DFT results

We ran HSE06 on RaZnOS [Cmcm, #63] and found that its theoretical E_gap is 3.27 eV.

When K3Ca2BiO6 [C2/m, #12] is calculated with HSE06, the theoretical E_gap is 3.34 eV.

We ran HSE06 on ordered ReSe1.5S0.5 [P-1, #2] and found that its theoretical E_gap is 1.65 eV.

We ran r2SCAN on Th5GeSe4 [Immm, #71] and found that its theoretical E_gap is 0.00 eV.